In experiments on RbH2PO4 (I-42d), the refractive index is 1.5 (at 600 nm, in the basal plane, 298 K) and the refractive index is 1.4767 (at 650 nm, along c). r2SCAN shifted to the HSE06 gap predicts that tetragonal RbH2PO4 has a refractive index for 589 nm light polarised normal to the c axis of 1.55 and a refractive index for 589 nm light polarised parallel to the c-axis of 1.50.
r2SCAN+U+rVV10 shifted to the HSE06 gap gives FeCuICl3 in P1 a refractive index at 589 nm for light polarized at 18° to b of 3.03, an index of refraction at 25° to the a-axis for a wavelength of 589 nm of 3.17 and a principal refractive index at 589 nm (axis inclined 56° to c) of 4.05.
r2SCAN shifted to the HSE06 gap predicts that SrBaNF in R3m has a refractive index for 589 nm light polarised normal to the c axis of 2.38 and a refractive index for 589 nm light polarised parallel to the c-axis of 2.25.
r2SCAN shifted to the HSE06 gap predicts that MnCa3N3 in Cmcm has a n (E ∥ a, λ = 589 nm) of 3.07, an index of refraction for b-polarized light (589 nm) of 2.77 and a refractive index for 589 nm light polarised parallel to the c-axis of 3.29.
r2SCAN shifted to the HSE06 gap predicts that In2Li2SiS6 in Cc has an index of refraction for b-polarized light (589 nm) of 2.25, an index of refraction at 7° to the a-axis for a wavelength of 589 nm of 2.29 and a refractive index at 589 nm nearly normal to the ab plane of 2.31.
r2SCAN+U shifted to the HSE06 gap predicts that CeKBr3 in C2/m has an index of refraction for b-polarized light (589 nm) of 1.48, a refractive index at 589 nm nearly normal to the bc plane of 1.90 and a principal refractive index at 589 nm (axis inclined 3° to c) of 2.86.
r2SCAN shifted to the HSE06 gap predicts that PuUK2N4 in P2/m has a RI (λ = 589 nm, ⊥ ab plane) of 2.30, an index of refraction for b-polarized light (589 nm) of 3.55 and a n (E ∥ a, λ = 589 nm) of 3.81.
r2SCAN shifted to the HSE06 gap predicts that GdRuO4 in C2/c has an index of refraction at 55° to the a-axis for a wavelength of 589 nm of 2.57, an index of refraction at 589 nm for light polarized almost perpendicular to the ac-plane of 2.65 and a principal refractive index at 589 nm (axis inclined 18° to c) of 3.08.